Calculated properties

According to HSE06-D3(BJ)//r2SCAN+rVV10, the etch step (*N)2SiF2 + HCl(g) → (*N)SiClF2 + *NH (HCl breaking the Si-N back bond; once the site has reacted with 1 HF) on amorphous Si3N4 with 4.3 NH2 and 4.3 NH per nm² (at the Si that starts bonded to F at 1.59, F at 1.60, N at 1.71 and N at 1.73 Å, whose 1.71 Å bond breaks, 1.16 nm² cell) (remark: its edge-sharing tetrahedra may be unusually reactive; one patch of a glass that a learned potential made; one site of one small amorphous model; the surface is metastable, as it has a lower form) has a calculated electronic gap of the thin slab model with surface-bound products, counting surface states of 4.56 eV.